At the r²SCAN level, VRuO₄ [Cmmm] (+2.4% uniaxial strain along [001], other dimensions held) shows a density of states at the Fermi level of 0.678 states/eV per atom.